Q: What does BEEF-vdW give for Hg3Zn2S2Te3 (#8)?
A: The atomic volume is 30 A^3/atom.